{"formula": "O", "sg": "Cmme", "xc": "DD-r2SCANH", "computed band gap [eV]": 2.63}